Computed values

monoclinic HfO2 (space group P21/c), C on O's site next to a vacancy of O, charge +4, at a 4-fold site of O and a 3-fold site of O, C1 symmetry by HSE06 at r²SCAN's lattice -> mean distance from C to 2 O neighbours (for the defect's C) 1.486 Å